DFT results

We ran r2SCAN on an isolated Mn impurity in body-centered cubic Mo (remark: it replaces Mo) and found that its solution energy relative to the elemental solute is 0.28 eV, its dissolution energy at saturation is 0.28 eV, its ΔV on adding the solute is -1.9 Å³ per solute atom and its impurity moment μ_imp is 3.4 μ_B.